Calculated properties

## Mn-Pd-In compound MnPd6In (space group P4/mmm), point defect Tl(In), 1 out of 4
r2SCAN+rVV10 results
density of states within about 0.4 eV of the Fermi level: 0.735 states/eV per atom
spin polarisation near the Fermi level: -7.24 %
net spin moment of the cell: 18.8 μB
largest spin moment on one atom: 4.207 μB

## lithium azide (LiN3), (010) facet, t_film = 9.9 Å
PBEsol+D3(BJ) results
ionization energy: 5.8 eV

## Fe-Pt-Zn compound FePt2Zn (space group P4/mmm), (110) facet, t_film = 5.9 Å
PBEsol results
computed band gap: 0.0 eV

## Ba3SiO5 (space group I4/mcm), point defect Mn(Si), 1 out of 4
r2SCAN+rVV10 results
net spin moment of the cell: 3 μB
largest spin moment on one atom: 2.339 μB

## Ni-Fe compound Ni3Fe (space group P63/mmc), (0001) facet, t_film = 4.0 Å
PBEsol results
computed band gap: 0.0 eV

## tantalum ruthenium germanide TaRuGe (space group P-6m2)
GAM results
remark: without LO-TO splitting
highest zone-center phonon frequency: 288 cm-1

## cesium neptunium bromide Cs2NpBr6 (space group Fm-3m), (111) facet, t_film = 12.7 Å
PBEsol+SOC results
largest spin moment on one atom: 2.784 μB
largest orbital moment on one atom, in size: 3.282 μB

## Zr-Pt-Ag compound ZrPt6Ag (space group P4/mmm)
PET-OMat-S (machine-learned potential) results
shear modulus (Hill average): 71.94 GPa
Young's modulus (Hill average): 192.9 GPa
elastic constant C11: 264.3 GPa
elastic constant C12: 163.3 GPa
elastic constant C13: 174.2 GPa
elastic constant C33: 268.1 GPa